low-density amorphous InGaZnO<sub>4</sub> (5.24 g/cm³), Ga atom (bonded to 4 O at 1.84 to 1.88 Å), defect-free, melt-quenched sample 8 by LAK on r2SCAN geometries (remark: such values missed their lab check; a learned potential made the glass) -> NQCC C_Q for Ga-71 11.1 MHz